crystal, system, theory, remark, thermodynamic charge-state transition energy (+1/0) from the valence band top of Si0.5Ge0.5 [eV], thermodynamic charge-state transition energy (0/-1) from the valence band top of Si0.5Ge0.5 [eV]
an O vacancy with added F near the interface of SiO2 on relaxed Si0.5Ge0.5(001), 0.0 Å into the amorphous SiO2 from interface 1, r2SCAN meta-GGA, one site in one model; a metastable level in HSE06; its depth differs with its charge; the same calculation in HSE06 missed its lab check, 0.26, 0.31